Simulation summary

Zn24ScMo7O40 in P3, spin-unpolarized by r2SCAN -> density ρ 5.65 g/cm^3, energy of cohesion 4.49 eV/atom, Fermi-level density of states 0.122 per eV per atom
SrTa3O4 in Cmmm by r2SCAN -> net magnetization 0.00 μB per atom
Y2GeO in I-42d by HSE06 -> calculated smallest direct gap 0.79 eV
V3CS2 in R-3m by r2SCAN -> density ρ 5.06 g/cm^3, formation energy ΔE_cp relative to the most competing phases 137 meV atom⁻¹, energy of cohesion 5.53 eV/atom, Fermi-level density of states 0.38 per eV per atom